Computed values

beta-gallia, mercury-for-gallium substitution, charge 0, spin 1/2, on the Ga site with 6 O at a mean 2.00 Å, about C1 symmetry, nucleus: Hg with 6 O at 2.10 to 2.40 Å, part of the defect and with the most spin / HSE06 hybrid DFT (remark: the isotropic part lacks core polarization) / ¹⁹⁹Hg principal hyperfine constant A1 (smallest in magnitude) -1784 MHz / principal ¹⁹⁹Hg hyperfine coupling of middle magnitude -1848 MHz / ¹⁹⁹Hg hyperfine tensor eigenvalue of largest absolute value -2283 MHz